Computed values

the reaction MoBr4* + SiI3* → MoBr3* + SiBrI3* on Mo/Si-terminated tetragonal MoSi2(110) by r²SCAN+rVV10//rev-vdW-DF2 (remark: the same calculation in rev-vdW-DF2 missed its lab check; the top lies below the separated reactants or products) → transition-state energy relative to the separately adsorbed reactants 1.15 eV